Calculated properties

Crystal	Symmetry	Case	observed	Functional	Result
AlB₅P₆	#8	-	-	PET-OMat-S (machine-learned potential)	volume per atom 13.1 Å^3/atom
SiO2	Cc	at 2 GPa	SiO2 (amorphous): electron mass 0.5 m_e (film, tunnelling effective mass, thermally grown thin oxide, Fowler-Nordheim tunnelling)	RPBE	CBM effective mass 1.82 m_e
Si₂P₂O	#36	-1% isotropic strain within the (001) plane	-	TPSS	calculated VBM–CBM gap 1.55 eV
MgZnSe₂	#160	-	-	DFT (PBE)	density 4.069 g/cm³; mean nearest-neighbour distance 2.512 Å; length of lattice vector a 4.146 Å; c-axis lattice parameter 20.37 Å; ⟨d⟩ from the Se site to its 4 NNs 2.542 Å